{"compound": "the gas-phase dissociative ionization e⁻ + In(CH2SiMe3)Cl2 → InCl2 + CH2SiMe3⁺ (rearranged) + 2 e⁻", "method": "PBE0-D3(BJ)//ωB97X-D3(BJ)", "remark": "not checked against measurements", "thermochemical threshold Eth(0 K) [eV]": 9.05}
{"compound": "SOCl2 adsorbed on bare C54-TiSi2(001)", "system": "coverage 0.64 per nm², reacted: split into S (on Si and Ti), O (on Si and Ti) and 2 × Cl (on Ti), 1 S-O and 2 S-Cl bonds opened", "method": "r2SCAN+rVV10", "remark": "the thin slab distorts; the surface is metastable, as it has a lower form", "non-local dispersion part of the adsorption energy [eV]": -0.39}
{"compound": "Ge(001)-(2×1) with all other surface sites capped by H", "system": "reaction H2S(g) → SH* + H* (dissociative adsorption) at the two atoms of one dimer (bare Ge and bare Ge), 2.56 nm² supercell", "method": "HSE06-D3(BJ)//r2SCAN+rVV10", "remark": "r2SCAN+rVV10 missed its lab check on barriers", "activation energy with respect to the adsorbed reactant [eV]": 0.27, "transition state energy with respect to the isolated reactants [eV]": -0.45, "Ea,rev [eV]": 1.45}
{"compound": "gaseous GeF2Br", "system": "name: bromodifluorogermyl radical", "method": "PBE0-D3(BJ)//ωB97X-D3(BJ)", "remark": "not checked against measurements", "VIE [eV]": 10.36, "IE_ad [eV]": 9.22, "EA_vert [eV]": 2.90, "adiabatic EA [eV]": 3.71, "negative-ion vertical detachment energy [eV]": 4.26}
{"compound": "threefold-coordinated Si atom bonded to two Si and one O, close to the interface of HfO₂/SiO₂ on Si(001)", "system": "0.5 Å into the Si from interface 4, the lower (001) face of Si against SiO2, total charge 0, reaction: Si-H → bare Si + H on a nearby anion", "method": "HISS + transition-state theory with a kT/h prefactor", "remark": "one path at one site in one model; the same calculation in HSE06 missed its lab check", "log₁₀ of the forward reaction rate (s⁻¹) including zero-point energy at 125 °C": -23.9, "log₁₀ of the forward reaction rate (s⁻¹) including zero-point energy at 400 °C": -8.6}
{"compound": "gas-phase dissociative electron attachment e⁻ + GeH2(tBu) → GeH2⁻ + tBu", "method": "CCSD(T)//ωB97X-D3(BJ)", "remark": "not checked against measurements", "thermochemical threshold Eth(0 K) [eV]": 0.80}
{"compound": "isolated B adatom on the bare TiN(100) surface", "method": "r2SCAN+rVV10", "shortest distance to an N atom at the transition state of the lowest-barrier hop [Å]": 1.64, "perpendicular height at the transition state for the most favourable hop, referenced to the clean surface's highest atom [Å]": 1.05, "Bader charge at the saddle point of the lowest-barrier hop [e]": 0.41, "unsigned Hirshfeld spin moment of the adatom in the transition state for the easiest hop [Bohr magnetons]": 0.00}
{"compound": "clean Si(001)-2×1 terminated by a monolayer of Ge", "system": "reaction Si (second layer) + Ge (top layer) → Si (top layer) + Ge (second layer) (direct exchange between the top two layers; the two bonded atoms swap places directly, with no adatom or vacancy to help), 2.36 nm² supercell", "method": "transition-state theory on RPBE//r2SCAN+rVV10", "remark": "not checked against measurements", "log10 of the rate constant in s⁻¹ at 400 °C": 2.9, "log10 of the rate constant in s⁻¹ at 600 °C": 5.3, "log10 of the rate constant in s⁻¹ at 800 °C": 6.9, "log10 of the rate constant in s⁻¹ at 1000 °C": 8.0}